Relaxed structures from a DFT study of interstitial O near the interface of orthorhombic Hf0.5Zr0.5O2(100) on amorphous SiO2

They can include metastable forms and reference structures, such as a clean host or a free molecule. Learned potentials proposed many of the starting structures, and made any amorphous part.

A periodic cell (Hf25O175Si37Zr25, charge +1, net moment 1 μB), relaxed in r2SCAN:
262
Lattice="11.3069 0 0 0.0483 11.343 0 0 0 25.8547" pbc="T T T"
O 2.857 5.965 0.011
O 6.68 1.077 0.144
O 2.246 10.847 0.137
O 4.837 7.615 0.154
O 9.247 1.888 0.293
O 4.838 4.034 0.307
O 0.314 6.788 0.282
O 7.198 8.831 0.332
Hf 3.278 9.191 0.428
Zr 9.104 4.118 0.944
Hf 1.093 4.977 0.928
Zr 2.408 1.818 0.988
Zr 11.208 8.647 1.128
Zr 4.635 5.743 1.171
Zr 6.809 10.736 1.301
Hf 5.925 2.787 1.356
Hf 8.22 7.373 1.423
Hf 10.413 0.647 1.459
O 1.847 8.35 1.652
O 4.258 1.635 1.774
O 10.913 3.731 1.833
O 6.581 6.149 1.769
O 8.74 10.74 1.779
O 0.88 1.135 2.436
O 2.029 3.414 2.45
O 7.689 3.363 2.428
O 3.121 5.611 2.513
O 9.944 7.939 2.548
O 8.888 5.64 2.596
O 3.821 8.757 2.56
O 6.484 1.126 2.735
O 5.555 10.159 2.679
O 11.037 10.259 2.655
O 4.474 7.565 2.767
O 5.256 4.126 2.933
O 0.69 6.157 2.948
O 2.992 11.01 3.033
O 9.766 1.66 3.119
O 7.562 8.533 3.068
Zr 0.255 2.902 3.634
Zr 7.059 5.162 3.647
Zr 2.295 7.3 3.624
Zr 4.615 0.575 3.668
Zr 9.272 9.719 3.748
Hf 7.943 1.863 4.039
Hf 3.431 4.129 3.995
Hf 10.274 6.341 4.045
Hf 1.26 10.959 3.978
Hf 5.793 8.678 4.164
O 1.274 8.854 4.423
O 3.551 2.096 4.503
O 10.341 4.284 4.524
O 5.929 6.581 4.547
O 8.077 11.127 4.532
O 0.517 1.339 5.03
O 7.299 3.62 5.052
O 2.797 5.874 5.059
O 9.597 8.125 5.077
O 1.688 3.621 5.229
O 5.07 10.438 5.159
O 8.511 5.864 5.254
O 4.015 8.146 5.287
O 10.726 10.425 5.271
O 6.213 1.373 5.356
O 4.7 4.32 5.696
O 0.266 6.594 5.669
O 2.467 11.128 5.731
O 9.172 2.054 5.769
O 7.028 8.897 5.754
Zr 2.33 1.856 6.305
Zr 9.115 4.112 6.331
Zr 4.604 6.401 6.306
Zr 0.097 8.688 6.285
Zr 6.868 11.005 6.366
Hf 10.382 0.678 6.633
Hf 8.163 7.447 6.647
Hf 5.849 2.953 6.681
Hf 1.377 5.181 6.668
Hf 3.674 9.742 6.653
O 6.452 6.285 7.142
O 1.946 8.595 7.109
O 4.156 1.78 7.208
O 10.969 4.037 7.169
O 8.708 10.887 7.2
O 0.839 1.183 7.607
O 7.624 3.483 7.729
O 3.151 5.713 7.673
O 9.937 7.99 7.651
O 5.447 10.276 7.73
O 11.059 10.263 7.833
O 2.013 3.442 7.948
O 8.8 5.732 7.873
O 4.295 8.033 7.89
O 6.546 1.211 8.003
O 0.765 6.304 8.342
O 9.78 1.815 8.427
O 5.238 4.013 8.43
O 7.549 8.583 8.366
O 3.084 10.867 8.397
Zr 2.524 7.475 8.899
Zr 9.237 9.78 8.919
Zr 4.771 0.683 9.015
Zr 0.199 2.935 8.976
Zr 6.954 5.269 8.954
Hf 10.237 6.464 9.214
Hf 1.234 10.873 9.163
Hf 5.719 8.753 9.332
Hf 7.956 1.976 9.382
Hf 3.435 4.078 9.385
O 1.22 8.81 9.644
O 5.707 6.656 9.705
O 10.322 4.402 9.838
O 3.546 2.015 10.019
O 8.308 11.323 9.991
O 0.65 1.263 10.118
O 2.743 5.869 10.268
O 9.629 8.199 10.253
O 5.148 10.507 10.317
O 7.313 3.743 10.427
O 8.427 6.024 10.43
O 10.733 10.43 10.378
O 3.908 8.251 10.562
O 6.205 1.495 10.661
O 1.617 3.589 10.652
O 0.034 6.594 11.033
O 7.046 9.002 10.966
O 4.676 4.342 11.072
O 2.252 10.87 11.138
O 9.181 2.25 11.163
Zr 2.189 1.583 11.549
Zr 9.05 4.325 11.526
Zr 4.465 6.453 11.481
Zr 0.17 8.718 11.468
Hf 10.007 0.451 11.692
Zr 6.757 11.001 11.733
Hf 1.246 5.308 11.886
Hf 8.259 7.606 11.866
Hf 5.905 3.079 12.144
O 6.401 6.432 12.175
O 1.866 8.267 12.297
Hf 3.381 9.565 12.337
O 10.88 4.035 12.531
O 0.282 1.518 12.616
O 8.486 11.159 12.63
O 3.023 5.839 12.867
O 9.921 8.222 12.895
O 3.484 0.978 12.986
O 8.791 5.851 13.026
O 11 10.37 12.963
O 5.205 10.408 13.142
O 6.089 1.303 13.18
O 7.452 3.853 13.239
O 4.631 7.795 13.207
O 1.897 3.299 13.301
Si 0.28 2.904 13.429
O 4.527 3.437 13.598
Si 6.124 7.294 13.595
O 7.312 8.34 13.553
Si 4.806 0.521 13.83
O 0.812 5.888 13.806
Si 10.362 9.316 14.038
Si 7.814 5.189 14.169
O 2.723 9.894 14.198
Si 3.164 3.526 14.422
Si 2.292 6.149 14.36
O 6.499 6.072 14.638
O 0.33 8.742 14.83
O 10.995 2.682 14.863
O 9.219 9.622 15.136
O 2.895 4.905 15.211
O 2.562 7.47 15.223
Si 1.897 8.954 15.205
O 4.748 0.665 15.454
O 2.858 2.357 15.501
O 8.688 4.957 15.499
O 0.331 0.259 15.941
Si 11.049 1.74 16.177
Si 4.083 1.823 16.41
O 9.511 7.338 16.42
O 9.507 1.554 16.609
O 5.064 3.122 16.576
Si 9.209 8.927 16.616
Si 9.422 5.753 16.719
O 1.792 9.566 16.723
O 10.825 5 17.025
Si 0.521 10.483 17.136
O 0.567 2.605 17.265
O 7.506 3.029 17.39
O 7.779 9.126 17.401
O 10.445 9.646 17.403
Si 6.042 3.534 17.797
O 3.633 1.404 17.917
Si 8.734 2.142 17.896
Si 11.128 3.791 18.078
O 8.653 5.547 18.108
O 6.096 5.117 18.16
O 0.73 0.01 18.477
O 8.159 0.898 18.734
O 9.791 3.082 18.704
Si 7.095 8.884 18.878
Si 7.348 5.775 18.992
O 5.552 2.701 19.098
O 5.49 9.074 19.192
O 0.767 4.312 19.253
O 7.303 7.345 19.27
Si 4.219 1.834 19.389
O 1.331 6.899 19.661
O 7.855 9.881 19.895
Si 0.335 10.968 19.979
Si 8.522 11.338 20.028
O 0.666 9.411 20.112
O 4.612 0.498 20.184
O 10.09 11.193 20.243
Si 1.163 5.424 20.319
O 7.494 5.015 20.405
O 3.297 2.669 20.45
O 3.145 8.669 20.473
Si 1.599 8.211 20.583
Si 4.75 8.783 20.625
O 1.056 0.559 21.035
O 2.573 5.082 21.015
O 5.069 4.425 21.217
O 7.89 0.767 21.297
O 5.313 7.438 21.337
Si 3.574 3.921 21.476
O 0.061 5.518 21.517
Si 6.601 4.584 21.672
O 5.101 9.919 21.736
Si 4.635 0.126 21.764
O 1.076 7.863 22.089
O 7.19 3.197 22.221
Si 7.179 1.609 22.432
O 3.204 0.293 22.459
Si 1.651 0.696 22.511
O 5.669 1.056 22.591
Si 0.389 6.532 22.739
O 6.598 5.731 22.827
Si 5.541 6.956 22.861
O 1.425 2.175 23.136
O 3.451 3.643 23.082
O 4.131 6.511 23.52
O 0.969 11.016 23.559
O 1.564 5.949 23.692
O 10.387 6.74 23.656
O 8.053 1.378 23.785
O 6.175 8.15 23.788
Si 2.537 2.833 24.155
Si 2.794 6.706 24.415
O 2.549 8.298 24.709
O 3.271 1.674 24.995
Si 0.885 11.202 25.142
Si 10.18 6.42 25.247
Si 7.885 1.912 25.27
Si 5.872 8.629 25.28
O 1.891 3.557 25.521
O 10.687 4.778 25.503
O 7.412 3.419 25.631
O 5.129 10.048 25.635
O 0.494 1.3 25.787
O 8.644 5.886 25.814
O 9.642 7.984 25.832
O 10.99 10.341 25.827

A periodic cell (Hf25O175Si37Zr25, charge +2), relaxed in r2SCAN:
262
Lattice="11.3069 0 0 0.0483 11.343 0 0 0 25.8547" pbc="T T T"
O 0.744 1.029 0.039
O 2.901 5.913 0.114
O 6.735 1.074 0.205
O 9.331 1.925 0.243
O 4.959 7.532 0.171
O 7.253 8.853 0.25
O 0.383 6.854 0.262
O 4.891 4.082 0.367
Hf 3.38 9.005 0.74
Zr 9.128 4.138 0.936
Hf 1.107 5.017 0.98
Zr 11.287 8.782 1.011
Zr 2.445 1.869 1.087
Zr 4.695 5.769 1.301
Zr 6.817 10.687 1.302
Hf 5.977 2.811 1.381
Hf 8.281 7.412 1.387
Hf 10.441 0.7 1.465
O 2.92 10.95 1.655
O 10.932 3.65 1.803
O 6.635 6.211 1.817
O 1.805 8.306 1.846
O 8.735 10.851 1.85
O 4.291 1.72 1.905
O 7.738 3.409 2.439
O 2.056 3.488 2.466
O 9.98 7.997 2.492
O 0.933 1.178 2.553
O 8.931 5.676 2.569
O 4.155 8.092 2.581
O 5.458 10.283 2.627
O 11.063 10.3 2.599
O 3.24 5.682 2.665
O 6.545 1.191 2.775
O 0.702 6.042 2.932
O 5.305 4.137 2.972
O 7.507 8.668 2.951
O 3.009 10.888 3.068
O 9.802 1.68 3.163
Zr 2.451 7.414 3.611
Zr 0.268 2.963 3.652
Zr 7.089 5.197 3.658
Zr 9.246 9.747 3.686
Zr 4.804 0.684 3.755
Hf 3.446 4.166 4.04
Hf 10.326 6.375 3.988
Hf 5.639 8.683 3.973
Hf 8.004 1.896 4.062
Hf 1.107 11.001 4.073
O 5.813 6.603 4.434
O 3.535 2.085 4.51
O 10.301 4.301 4.52
O 1.241 8.883 4.472
O 8.082 11.153 4.552
O 9.58 8.165 5.037
O 0.468 1.393 5.097
O 7.296 3.633 5.072
O 2.763 5.889 5.123
O 5.034 10.431 5.115
O 1.694 3.63 5.244
O 8.48 5.912 5.213
O 3.94 8.162 5.232
O 10.706 10.472 5.248
O 6.182 1.363 5.35
O 4.704 4.332 5.723
O 0.199 6.59 5.704
O 6.956 8.879 5.678
O 2.464 11.146 5.661
O 9.151 2.084 5.816
Zr 2.326 1.879 6.313
Zr 9.11 4.168 6.323
Zr 4.585 6.424 6.282
Zr 0.078 8.682 6.266
Zr 6.869 10.939 6.333
Hf 8.129 7.489 6.591
Hf 3.649 9.755 6.635
Hf 10.36 0.717 6.667
Hf 5.863 2.962 6.697
Hf 1.375 5.205 6.666
O 6.442 6.289 7.101
O 1.929 8.613 7.12
O 4.151 1.8 7.213
O 10.959 4.038 7.172
O 8.693 10.891 7.193
O 0.846 1.184 7.627
O 9.899 8.011 7.638
O 7.632 3.499 7.741
O 3.159 5.723 7.695
O 5.416 10.292 7.714
O 8.788 5.756 7.849
O 11.046 10.272 7.822
O 2.006 3.457 7.949
O 4.286 8.05 7.855
O 6.539 1.219 7.994
O 0.761 6.328 8.344
O 7.516 8.625 8.336
O 5.244 4.017 8.434
O 3.064 10.886 8.361
O 9.78 1.806 8.45
Zr 6.949 5.286 8.932
Zr 2.518 7.483 8.887
Zr 9.228 9.79 8.902
Zr 4.762 0.696 8.999
Zr 0.196 2.952 8.976
Hf 10.224 6.477 9.192
Hf 1.22 10.895 9.152
Hf 5.701 8.767 9.31
Hf 7.938 1.986 9.375
Hf 3.433 4.097 9.374
O 5.692 6.677 9.685
O 1.216 8.823 9.653
O 10.323 4.419 9.839
O 3.541 2.026 10.015
O 8.288 11.325 9.988
O 0.633 1.276 10.13
O 9.618 8.207 10.241
O 2.731 5.88 10.268
O 5.116 10.512 10.326
O 7.304 3.758 10.42
O 8.42 6.031 10.408
O 10.721 10.438 10.369
O 1.613 3.597 10.649
O 3.89 8.265 10.55
O 6.198 1.502 10.651
O 0.032 6.613 11.029
O 7.032 9.005 10.957
O 4.671 4.358 11.068
O 2.249 10.892 11.101
O 9.165 2.257 11.164
Zr 2.181 1.602 11.542
Zr 9.043 4.329 11.518
Zr 4.456 6.459 11.473
Zr 0.144 8.736 11.454
Hf 10.007 0.468 11.684
Zr 6.762 11.016 11.723
Hf 8.253 7.6 11.837
Hf 1.23 5.308 11.873
Hf 5.898 3.086 12.134
O 6.398 6.437 12.161
O 1.888 8.307 12.272
Hf 3.42 9.621 12.267
O 10.872 4.033 12.537
O 0.273 1.514 12.623
O 8.488 11.165 12.627
O 3.01 5.845 12.854
O 9.902 8.222 12.88
O 3.476 0.926 12.967
O 8.785 5.858 13.008
O 10.984 10.359 12.954
O 5.218 10.399 13.144
O 6.081 1.303 13.168
O 7.441 3.862 13.228
O 4.629 7.798 13.191
O 1.888 3.287 13.305
Si 0.267 2.898 13.441
O 7.298 8.363 13.527
O 4.506 3.413 13.582
Si 6.119 7.296 13.581
Si 4.807 0.515 13.827
O 0.807 5.903 13.798
Si 10.344 9.303 14.033
O 2.686 9.87 14.133
Si 7.821 5.19 14.161
Si 3.155 3.506 14.427
Si 2.293 6.141 14.354
O 6.519 6.094 14.632
O 0.325 8.723 14.801
O 10.989 2.675 14.877
O 9.208 9.595 15.139
O 2.892 4.895 15.2
O 2.568 7.465 15.207
Si 1.888 8.937 15.181
O 4.731 0.643 15.447
O 2.856 2.341 15.508
O 8.705 4.936 15.476
O 0.326 0.252 15.942
Si 11.048 1.733 16.195
Si 4.074 1.795 16.424
O 9.543 7.307 16.393
O 9.511 1.542 16.642
O 5.069 3.079 16.59
Si 9.221 8.887 16.62
Si 9.435 5.725 16.706
O 1.802 9.568 16.684
O 10.833 4.975 17.033
Si 0.526 10.47 17.129
O 0.577 2.589 17.281
O 7.509 2.996 17.431
O 7.797 9.055 17.415
O 10.463 9.613 17.39
Si 6.035 3.485 17.826
O 3.619 1.367 17.927
Si 8.748 2.123 17.939
Si 11.146 3.778 18.099
O 8.635 5.53 18.074
O 6.078 5.072 18.174
O 0.79 11.313 18.48
O 9.809 3.075 18.731
O 8.184 0.878 18.783
Si 7.133 8.829 18.907
Si 7.345 5.724 18.987
O 5.539 2.639 19.117
O 5.539 9.054 19.231
O 0.797 4.309 19.261
O 7.305 7.287 19.309
Si 4.195 1.784 19.41
O 1.38 6.886 19.685
O 7.94 9.816 19.894
Si 0.36 10.952 19.993
Si 8.551 11.293 20.06
O 4.542 0.443 20.219
O 0.675 9.393 20.161
Si 1.225 5.405 20.335
O 10.124 11.205 20.285
O 7.517 4.916 20.369
O 3.174 8.693 20.448
O 3.293 2.636 20.474
Si 1.644 8.205 20.599
Si 4.774 8.76 20.651
O 1.114 0.566 21.008
O 2.634 5.055 21.033
O 7.862 0.661 21.338
O 5.105 4.348 21.283
O 5.269 7.386 21.362
Si 3.599 3.868 21.513
O 0.147 5.495 21.555
Si 6.655 4.517 21.667
Si 4.603 0.081 21.803
O 5.123 9.889 21.771
O 1.187 7.84 22.123
O 7.245 3.134 22.224
Si 7.169 1.548 22.449
O 3.175 0.205 22.536
Si 1.624 0.643 22.52
O 5.635 1.047 22.6
O 6.706 5.708 22.775
Si 0.493 6.513 22.765
Si 5.592 6.879 22.86
O 3.439 3.552 23.113
O 1.422 2.088 23.222
O 0.793 10.983 23.471
O 4.258 6.29 23.582
O 1.651 5.927 23.745
O 10.474 6.736 23.651
O 8.033 1.321 23.811
O 6.17 8.114 23.763
Si 2.548 2.75 24.215
Si 2.933 6.582 24.47
O 2.913 8.183 24.755
O 3.311 1.615 25.093
Si 0.65 10.985 25.058
Si 10.246 6.453 25.238
Si 5.886 8.62 25.247
Si 7.922 1.895 25.282
O 10.744 4.822 25.547
O 7.449 3.409 25.641
O 1.89 3.512 25.552
O 5.111 9.992 25.685
O 8.694 5.912 25.795
O 9.702 8.006 25.791
O 1.629 9.883 25.75
O 10.559 10.495 25.751

A periodic cell (Hf25O175Si37Zr25, charge +2), relaxed in r2SCAN:
262
Lattice="11.3069 0 0 0.0483 11.343 0 0 0 25.8547" pbc="T T T"
O 9.695 8.023 0.004
O 11.187 10.321 0.022
O 2.868 5.992 0.149
O 6.77 1.049 0.158
O 4.938 7.654 0.194
O 7.262 8.84 0.246
O 9.321 1.889 0.258
O 0.314 6.782 0.345
O 2.459 10.946 0.333
O 4.915 4.114 0.384
Zr 2.465 1.874 0.934
Zr 9.098 4.133 0.922
Hf 1.051 4.947 0.906
Zr 4.716 5.855 1.226
Zr 11.316 8.652 1.16
Hf 3.606 9.405 1.152
Zr 6.889 10.687 1.282
Hf 10.48 0.656 1.417
Hf 5.955 2.77 1.359
Hf 8.258 7.423 1.415
O 8.861 10.73 1.738
O 4.294 1.603 1.758
O 10.905 3.653 1.772
O 6.627 6.202 1.845
O 1.896 8.406 1.816
O 0.96 1.183 2.439
O 7.74 3.323 2.422
O 2.058 3.457 2.391
O 5.349 10.105 2.41
O 8.925 5.636 2.575
O 4.205 7.941 2.641
O 9.967 7.946 2.565
O 6.536 1.022 2.741
O 3.348 5.557 2.655
O 11.132 10.266 2.696
O 0.732 5.962 2.911
O 3.036 10.817 2.928
O 5.346 3.963 3.023
O 7.524 8.706 2.965
O 9.818 1.615 3.118
Zr 2.501 7.169 3.536
Zr 4.659 0.536 3.623
Zr 0.273 2.943 3.602
Zr 7.091 5.109 3.656
Zr 9.346 9.716 3.735
Hf 1.279 11.117 3.949
Hf 7.993 1.822 4.035
Hf 3.481 4.044 4.025
Hf 10.328 6.315 4.016
Hf 5.68 8.58 3.973
O 1.859 9.108 4.254
O 3.479 1.983 4.427
O 10.295 4.234 4.49
O 5.85 6.516 4.454
O 0.85 8.146 4.493
O 8.157 11.104 4.541
O 0.481 1.381 5.05
O 5.062 10.338 5.012
O 7.316 3.562 5.076
O 2.743 5.807 5.119
O 9.537 8.13 5.099
O 1.702 3.576 5.226
O 8.478 5.846 5.207
O 6.187 1.292 5.32
O 4.02 8.049 5.288
O 10.89 10.353 5.274
O 4.692 4.24 5.716
O 6.946 8.816 5.69
O 2.518 11.163 5.691
O 9.164 2.014 5.787
O 11.32 6.397 5.833
Zr 2.317 1.836 6.319
Zr 9.118 4.104 6.314
Zr 4.581 6.335 6.304
Zr 6.858 10.889 6.298
Zr 11.287 8.595 6.423
Hf 10.371 0.631 6.625
Hf 8.098 7.422 6.596
Hf 3.638 9.686 6.58
Hf 5.884 2.876 6.676
Hf 1.353 5.119 6.675
O 6.433 6.227 7.111
O 1.904 8.554 7.054
O 4.151 1.759 7.191
O 10.956 3.927 7.173
O 8.698 10.804 7.153
O 0.835 1.117 7.613
O 7.639 3.435 7.74
O 3.14 5.661 7.7
O 9.84 7.952 7.7
O 5.39 10.245 7.654
O 8.781 5.688 7.855
O 4.254 7.998 7.877
O 11.012 10.218 7.873
O 6.537 1.158 7.975
O 1.989 3.4 7.953
O 7.487 8.58 8.338
O 9.768 1.722 8.441
O 5.247 3.965 8.422
O 0.744 6.293 8.353
O 3.053 10.81 8.357
Zr 6.944 5.223 8.937
Zr 2.499 7.436 8.887
Zr 9.175 9.763 8.934
Zr 4.745 0.641 8.97
Zr 0.169 2.883 8.978
Hf 10.206 6.416 9.217
Hf 1.22 10.85 9.163
Hf 5.679 8.719 9.294
Hf 7.93 1.941 9.367
Hf 3.431 4.049 9.359
O 1.201 8.784 9.644
O 5.692 6.627 9.683
O 10.31 4.363 9.838
O 3.522 1.975 9.979
O 8.229 11.28 9.957
O 0.615 1.225 10.146
O 2.728 5.839 10.262
O 9.607 8.166 10.255
O 5.125 10.468 10.293
O 7.304 3.714 10.434
O 8.414 5.985 10.423
O 10.697 10.401 10.393
O 6.178 1.471 10.637
O 1.609 3.556 10.641
O 3.88 8.217 10.553
O 11.326 6.569 11.037
O 7.023 8.962 10.952
O 4.663 4.311 11.056
O 2.263 10.861 11.109
O 9.167 2.211 11.159
Zr 2.192 1.577 11.535
Zr 9.041 4.289 11.535
Zr 4.46 6.415 11.462
Zr 0.128 8.695 11.462
Hf 10.044 0.445 11.711
Zr 6.757 10.988 11.702
Hf 8.249 7.571 11.845
Hf 1.241 5.273 11.867
Hf 5.911 3.063 12.135
O 6.394 6.404 12.166
O 1.869 8.266 12.274
Hf 3.413 9.56 12.268
O 10.877 4.006 12.535
O 8.495 11.12 12.591
O 0.296 1.497 12.655
O 3.012 5.83 12.847
O 9.893 8.21 12.895
O 3.499 0.981 12.961
O 8.787 5.837 13.016
O 11.002 10.338 12.971
O 5.195 10.399 13.124
O 6.11 1.283 13.154
O 7.457 3.84 13.248
O 4.624 7.78 13.179
O 1.908 3.303 13.28
Si 0.296 2.896 13.449
O 7.287 8.339 13.53
O 4.539 3.432 13.587
Si 6.108 7.271 13.58
Si 4.818 0.521 13.81
O 0.807 5.89 13.789
Si 10.346 9.291 14.046
O 2.679 9.865 14.121
Si 7.824 5.181 14.177
Si 2.291 6.139 14.345
Si 3.172 3.519 14.408
O 6.504 6.072 14.633
O 0.321 8.706 14.819
O 11.055 2.717 14.902
O 9.215 9.615 15.148
O 2.896 4.899 15.193
O 2.571 7.463 15.195
Si 1.888 8.935 15.176
O 4.766 0.683 15.427
O 2.857 2.348 15.479
O 8.701 4.993 15.507
O 0.37 0.295 15.972
Si 11.067 1.767 16.214
Si 4.098 1.842 16.388
O 9.538 7.359 16.447
O 5.038 3.174 16.543
O 9.509 1.572 16.588
Si 9.237 8.947 16.648
Si 9.426 5.774 16.746
O 1.827 9.575 16.674
O 10.815 5.002 17.057
Si 0.58 10.501 17.144
O 0.547 2.615 17.341
O 7.488 3.084 17.292
O 7.817 9.154 17.443
O 10.494 9.675 17.392
Si 8.681 2.167 17.84
Si 6.038 3.595 17.751
O 3.668 1.4 17.887
Si 11.076 3.799 18.131
O 8.647 5.588 18.132
O 6.106 5.168 18.16
O 0.909 11.312 18.503
O 8.046 0.934 18.651
O 9.715 3.089 18.696
Si 7.091 8.927 18.907
O 5.568 2.752 19.048
Si 7.344 5.821 19.022
O 5.473 9.078 19.168
Si 4.259 1.855 19.347
O 0.652 4.321 19.35
O 7.316 7.392 19.318
O 1.251 6.913 19.68
O 7.8 9.969 19.921
Si 8.443 0.082 19.96
Si 0.315 10.958 19.965
O 10.073 11.29 20.046
O 4.716 0.541 20.142
O 0.526 9.381 20.117
O 3.296 2.674 20.384
O 7.486 5.073 20.442
Si 1.144 5.446 20.361
O 3.078 8.743 20.372
Si 1.548 8.243 20.562
Si 4.684 8.805 20.579
O 2.615 5.121 20.918
O 0.994 0.46 21.119
O 7.986 0.925 21.237
O 5.077 4.405 21.171
O 5.179 7.448 21.327
Si 3.572 3.936 21.395
Si 4.697 0.159 21.716
Si 6.574 4.631 21.695
O 0.163 5.534 21.657
O 5.054 9.929 21.693
O 1.131 7.929 22.108
O 7.182 3.268 22.289
O 3.272 0.425 22.379
Si 7.236 1.669 22.416
Si 1.7 0.659 22.534
O 5.759 1.035 22.562
O 6.476 5.782 22.844
Si 0.453 6.628 22.814
Si 5.46 7.044 22.867
O 3.396 3.703 23.003
O 1.416 2.136 23.143
O 4.067 6.719 23.633
O 10.406 6.82 23.675
O 6.157 8.245 23.732
O 1.226 10.934 23.655
O 8.108 1.399 23.764
O 1.587 6.176 23.872
Si 2.535 2.87 24.087
Si 2.808 6.916 24.643
O 3.366 1.778 24.945
Si 10.183 6.47 25.249
O 2.601 8.436 25.207
Si 5.877 8.69 25.24
Si 1.141 11.14 25.236
Si 7.943 1.897 25.258
O 1.888 3.598 25.444
O 10.673 4.809 25.48
O 7.445 3.4 25.631
O 5.195 10.107 25.657
O 0.625 1.268 25.776
O 8.646 5.932 25.81
